Ta$_{2}$RhPt in P4/mmm by r2SCAN -> orbital-resolved DOS at E$_{F}$ for Ta 5d (eV⁻¹ per Ta atom) 0.82, orbital-resolved DOS at E$_{F}$ for Rh 4d (eV⁻¹ per Rh atom) 0.33, orbital-resolved DOS at E$_{F}$ for Pt 5d (eV⁻¹ per Pt atom) 0.19
TaNb$_{2}$Te$_{4}$S$_{2}$ in P3m1 by r2SCAN+rVV10 -> orbital-resolved DOS at E$_{F}$ for Ta 5d (eV⁻¹ per Ta atom) 1.89, orbital-resolved DOS at E$_{F}$ for Nb 4d (eV⁻¹ per Nb atom) 0.83, orbital-resolved DOS at E$_{F}$ for Te 5s (eV⁻¹ per Te atom) 0.005, orbital-resolved DOS at E$_{F}$ for Te 5p (eV⁻¹ per Te atom) 0.31, orbital-resolved DOS at E$_{F}$ for S 3p (eV⁻¹ per S atom) 0.18
NiAs-type CrTe in P63/mmc by r2SCAN -> orbital-resolved DOS at E$_{F}$ for Cr 3d (eV⁻¹ per Cr atom) 0.38, orbital-resolved DOS at E$_{F}$ for Te 5s (eV⁻¹ per Te atom) 0.037, orbital-resolved DOS at E$_{F}$ for Te 5p (eV⁻¹ per Te atom) 0.27
CaRhAs$_{2}$ in I4/mmm by r2SCAN -> orbital-resolved DOS at E$_{F}$ for Ca 3d (eV⁻¹ per Ca atom) 0.24, orbital-resolved DOS at E$_{F}$ for Rh 4d (eV⁻¹ per Rh atom) 0.68, orbital-resolved DOS at E$_{F}$ for As 4s (eV⁻¹ per As atom) 0.019, orbital-resolved DOS at E$_{F}$ for As 4p (eV⁻¹ per As atom) 0.37